First-principles data

LaYO2 in R-3m by r²SCAN => ρ_calc 5.15 g cm⁻³, ΔE vs. competing phases 120 meV/atom, cohesive energy 6.50 eV/atom, D(EF) 0.15 per eV per atom
Li2MnN2 in Ibam by HSE06 => calculated bandgap 1.94 eV